First-principles data

We ran LDA on a two-dimensional crystal of orthorhombic GeS (2L) and found that its hole effective mass m$_h$* harmonically averaged over directions is 0.307 m₀.
We ran MS2 on Si substituting for As (next to 4 Al) in GaAl2PAs2 (space group P3m1) (1 in 8) (remark: doubtful: it includes the strain energy of another functional's geometry) and found that its substitution energy E$_{sub}$ is 2.3 eV.